Calculations on monoclinic Li2C2O4 [P21/c] with the Bethe-Salpeter equation (on r²SCAN's bands) yield a S_1 exciton binding energy (BSE) of 2.906 eV, an energy of the first bright exciton relative to the lowest singlet of 1605 meV, a total oscillator strength of the lowest bright exciton of 0.13 per nm³, an oscillator strength f of the lowest-energy bright exciton, maximized over light polarization of 0.4 per nm³ and an energy of the lowest singlet exciton relative to the lowest triplet of 546.7 meV.
Calculations on NH4Cl [P-43m] with the Bethe-Salpeter equation (on r²SCAN's bands) yield a S_1 exciton binding energy (BSE) of 0.754 eV, an energy of the first bright exciton relative to the lowest singlet exciton of 0.000 meV, a total oscillator strength of the lowest bright exciton of 9.84 per nm³ and an energy of the lowest singlet exciton relative to the lowest triplet of 118.7 meV.
With the Bethe-Salpeter equation (on r²SCAN's bands), we obtain for monoclinic Na2Si2O5 [Cc] (gap: G0W0) a S_1 exciton binding energy (BSE) of 1.071 eV.
With the Bethe-Salpeter equation (on r²SCAN's bands), we obtain for hexagonal AlO2H [P63mc] (gap: G0W0) a S_1 exciton binding energy (BSE) of 0.696 eV, an energy of the first bright exciton relative to the lowest singlet exciton of 0.000 meV, a total oscillator strength of the lowest bright exciton of 2.86 per nm³ and an energy of the lowest singlet exciton relative to the lowest triplet of 131.2 meV.
With the Bethe-Salpeter equation (on r²SCAN's bands), we obtain for cubic Rb2SBr6 [Fm-3m] (gap: G0W0) a S_1 exciton binding energy (BSE) of 0.612 eV, an energy of the first bright exciton relative to the lowest singlet of 39 meV, a total oscillator strength of the lowest bright exciton of 1.08 per nm³, an oscillator strength f of the lowest-energy bright exciton, maximized over light polarization of 1.1 per nm³ and an energy of the lowest singlet exciton relative to the lowest triplet of 459.3 meV.
With the Bethe-Salpeter equation (on r²SCAN's bands), we obtain for BaNiO2 [Cmcm] a S_1 exciton binding energy (BSE) of 0.723 eV, an energy of the first bright exciton relative to the lowest singlet exciton of 651 meV, a total oscillator strength of the lowest bright exciton of 0.64 per nm³ and an energy of the lowest singlet exciton relative to the lowest triplet of 635.2 meV.
With the Bethe-Salpeter equation (on r²SCAN's bands), we obtain for NaScO2 [C2/c] (gap: G0W0) a S_1 exciton binding energy (BSE) of 0.786 eV, an offset above S_1 of the lowest singlet exciton that is not optically dark of 168 meV and an energy of the lowest singlet exciton relative to the lowest triplet of 29.5 meV.
Calculations on hexagonal MgCsCl3 [P63/mmc] (gap: G0W0) with the Bethe-Salpeter equation (on r²SCAN's bands) yield a S_1 exciton binding energy (BSE) of 0.853 eV, an energy of the first bright exciton relative to the lowest singlet exciton of 241 meV, an offset above S_1 of the lowest singlet exciton that is not optically dark of 241 meV, a total oscillator strength of the lowest bright exciton of 9.01 per nm³, an oscillator strength f of the lowest-energy bright exciton, maximized over light polarization of 13.5 per nm³ and an energy of the lowest singlet exciton relative to the lowest triplet of 175.4 meV.
With the Bethe-Salpeter equation (on r²SCAN's bands), we obtain for MgInCl3 [Cmcm] a S_1 exciton binding energy (BSE) of 0.713 eV, an energy of the first bright exciton relative to the lowest singlet exciton of 53 meV, an offset above S_1 of the lowest singlet exciton that is not optically dark of 53 meV, a total oscillator strength of the lowest bright exciton of 2.99 per nm³, an oscillator strength f of the lowest-energy bright exciton, maximized over light polarization of 9.0 per nm³ and an energy of the lowest singlet exciton relative to the lowest triplet of 659.2 meV.
With the Bethe-Salpeter equation (on r²SCAN's bands), we obtain for antifluorite Na2S a S_1 exciton binding energy (BSE) of 0.472 eV, an energy of the first bright exciton relative to the lowest singlet exciton of 0.000 meV, a total oscillator strength of the lowest bright exciton of 4.58 per nm³, an oscillator strength f of the lowest-energy bright exciton, maximized over light polarization of 4.6 per nm³ and an energy of the lowest singlet exciton relative to the lowest triplet of 79.5 meV.
With the Bethe-Salpeter equation (on r²SCAN's bands), we obtain for S3Br [P-1] a S_1 exciton binding energy (BSE) of 0.953 eV, an energy of the first bright exciton relative to the lowest singlet exciton of 630 meV, a total oscillator strength of the lowest bright exciton of 0.72 per nm³, an oscillator strength f of the lowest-energy bright exciton, maximized over light polarization of 2.1 per nm³ and an energy of the lowest singlet exciton relative to the lowest triplet of 620.7 meV.
With the Bethe-Salpeter equation (on r²SCAN's bands), we obtain for TlF-I a S_1 exciton binding energy (BSE) of 0.302 eV, an energy of the first bright exciton relative to the lowest singlet exciton of 0.000 meV and a total oscillator strength of the lowest bright exciton of 5.91 per nm³.
With the Bethe-Salpeter equation (on r²SCAN's bands), we obtain for monoclinic SbOCl [P21/m] a S_1 exciton binding energy (BSE) of 0.335 eV, an energy of the first bright exciton relative to the lowest singlet exciton of 0.000 meV and an offset above S_1 of the lowest singlet exciton that is not optically dark of 0.000 meV.
With the Bethe-Salpeter equation (on r²SCAN's bands), we obtain for trigonal Li2SeCl6 [P-31m] a S_1 exciton binding energy (BSE) of 0.922 eV, an energy of the first bright exciton relative to the lowest singlet exciton of 0.000 meV and an energy of the lowest singlet exciton relative to the lowest triplet of 1063.3 meV.
With the Bethe-Salpeter equation (on r²SCAN's bands), we obtain for monoclinic In4Mg5Li6Cl20 [P21/c] a S_1 exciton binding energy (BSE) of 0.483 eV, an energy of the first bright exciton relative to the lowest singlet exciton of 0.000 meV and an offset above S_1 of the lowest singlet exciton that is not optically dark of 0.000 meV.
With the Bethe-Salpeter equation (on r²SCAN's bands), we obtain for rhombohedral Sr2NH [R-3m] a S_1 exciton binding energy (BSE) of 0.438 eV, an energy of the first bright exciton relative to the lowest singlet exciton of 0.000 meV, a total oscillator strength of the lowest bright exciton of 0.26 per nm³, an oscillator strength f of the lowest-energy bright exciton, maximized over light polarization of 0.4 per nm³ and an energy of the lowest singlet exciton relative to the lowest triplet of 187.5 meV.